DFT results

1. Zr2Os5IrB in I4mm: the learned potential PET-MAD energy above the crystal of the most stable alternative structure found, with both relaxed and evaluated by a machine-learned potential 1 meV/atom
2. Pd3Cs2Si3 in P-62m: the learned potential PET-MAD energy above the crystal of the most stable alternative structure found, with both relaxed and evaluated by a machine-learned potential -175 meV/atom
3. Zr2SI2 in P-3m1: the learned potential PET-MAD energy above the crystal of the most stable alternative structure found, with both relaxed and evaluated by a machine-learned potential 0.0 meV/atom
4. NaLiUO4 in Pmc21: the learned potential PET-OMATPES energy above the crystal of the most stable alternative structure found, with both relaxed and evaluated by a machine-learned potential -26 meV/atom